{"formula": "In2Te5 (diindium pentatelluride)", "sg": "No. 12", "case": "two-dimensional (2D) nanosheet, thickness of 2 layers", "xc": "HSE06+D3", "calculated band-gap energy [eV]": 1.56}
{"formula": "ordered Rb0.2Na0.8I", "sg": "No. 12", "xc": "HISS+SOC", "calculated band-gap energy [eV]": 4.59}
{"formula": "Tl2PdClBr3", "sg": "Amm2", "case": "(010) surface, 15.2 Å film", "xc": "HISS", "calculated band-gap energy [eV]": 2.72}
{"formula": "Ti2TaNb3", "sg": "P-1", "case": "(010) surface, 10.7 Å film", "xc": "PBEsol", "calculated band-gap energy [eV]": 0.00}
{"formula": "Ni5Pt2Fe2", "sg": "No. 12", "case": "(100) face, film thickness 12.0 Å", "xc": "HSE06", "calculated band-gap energy [eV]": 0.00}
{"formula": "NaO", "sg": "Cmce", "xc": "HSE06", "calculated band-gap energy [eV]": 4.36}
{"formula": "SrH2S2", "sg": "P-3m1", "xc": "rVV10", "calculated band-gap energy [eV]": 3.20}
{"formula": "AgAuS4", "sg": "No. 13", "xc": "PBEsol", "remark": "doubtful: it relaxed to a cell whose proportions differ from the given one's by over 8%", "calculated band-gap energy [eV]": 0.13}
{"formula": "ordered In0.8Al0.2As", "sg": "No. 82", "xc": "N12-SX", "calculated band-gap energy [eV]": 0.95}
{"formula": "Pt2Fe", "case": "(10-10)-oriented film, approx. thickness 13 Å, Ru instead of the outermost Fe", "xc": "HISS", "calculated band-gap energy [eV]": 0.00}
{"formula": "FeMnB2", "sg": "No. 38", "case": "(010) face, film thickness 5.8 Å", "xc": "r2SCAN", "calculated band-gap energy [eV]": 0.00}
{"formula": "VMoTiO6", "sg": "No. 102", "case": "(100) face, film thickness 7.0 Å", "xc": "PBEsol", "calculated band-gap energy [eV]": 0.00}
{"formula": "GaIr2YSi", "sg": "No. 129", "case": "(100) face, film thickness 8.1 Å", "xc": "r²SCAN+SOC", "calculated band-gap energy [eV]": 0.00}
{"formula": "MoNbSe3Te", "sg": "No. 31", "case": "two-dimensional (2D) nanosheet, thickness of 2 layers", "xc": "HSE06+D3(BJ)", "calculated band-gap energy [eV]": 0.00}
{"formula": "LiBSe2", "sg": "No. 122", "xc": "WC", "calculated band-gap energy [eV]": 1.92}
{"formula": "HfSc5N6", "sg": "No. 12", "case": "(010) face, film thickness 14.2 Å", "xc": "HSE06", "calculated band-gap energy [eV]": 0.00}
{"formula": "SrIn2S4 (strontium indium sulfide)", "sg": "No. 97", "xc": "DD-r²SCANH", "calculated band-gap energy [eV]": 3.89}
{"formula": "Ni2Se3", "sg": "No. 167", "case": "(10-11) face, film thickness 5.0 Å", "xc": "HSE06", "calculated band-gap energy [eV]": 0.00}
{"formula": "Zr3Se4", "case": "(001)-oriented film, approx. thickness 12 Å, Te instead of the outermost Se", "xc": "LDA", "calculated band-gap energy [eV]": 0.00}
{"formula": "MgZr2Mo", "sg": "P4/mmm", "case": "(110) surface, 7.2 Å film", "xc": "HSE06", "calculated band-gap energy [eV]": 0.00}
{"formula": "Ta3WSe8", "sg": "Cm", "case": "sheet, 1 layer", "xc": "HSE06+D3(BJ)", "calculated band-gap energy [eV]": 0.00}
{"formula": "Al2Ni2PtCo", "sg": "No. 99", "case": "(110) face, film thickness 6.0 Å", "xc": "HSE06", "calculated band-gap energy [eV]": 0.00}
{"formula": "AlGa2Ni3", "sg": "No. 123", "case": "(110) face, film thickness 6.1 Å", "xc": "HSE06", "calculated band-gap energy [eV]": 0.00}
{"formula": "La2C2O", "sg": "No. 15", "case": "(010) face, film thickness 4.3 Å", "xc": "PBEsol", "calculated band-gap energy [eV]": 0.00}